DFT results

* CrSbTe3 [Pnma, No. 62]: r2SCAN+rVV10 Bader volume averaged over Cr sites 12.5 Å^3, Bader volume averaged over Sb sites 27.6 Å^3, Bader volume averaged over Te sites 35.4 Å^3
* Zr5SiSb3 [P63/mcm, No. 193]: r²SCAN NN Zr–Si separation 2.68 angstrom, minimum Zr–Zr interatomic distance 2.92 angstrom, NN Zr–Sb separation 2.98 angstrom